Simulation summary

Q: What does SevenNet-0 (machine-learned potential) give for Sb2Al3As5 (space group R3m)?
A: The elastic stiffness constant C44 is 0.93 GPa and the Poisson's ratio (Voigt–Reuss–Hill average) is 0.414.